Computed values

1. Ru (P63/mmc), C-Cl pair (interstitial C and Cl off-centre on a vacant Ru site), 96-site supercell, 4.78 Å apart, sharing no host neighbours, C beside 6 Ru, Cl beside 3 Ru: PBEsol on rescaled r²SCAN geometries (remark: not checked against measurements; may include binding to the vacancy beside Cl; the interaction reaches far, so further shells and periodic images may matter) binding energy of the complex (positive if association is favoured) 0.108 eV
2. Mo (Im-3m), Al-H pair (Al on Mo's site and interstitial H), 108-site supercell, 3.62 Å apart, sharing 1 host neighbour, H beside 4 Mo: RPBE on rescaled r²SCAN geometries (remark: not checked against measurements) binding energy of the complex (positive if association is favoured) 0.041 eV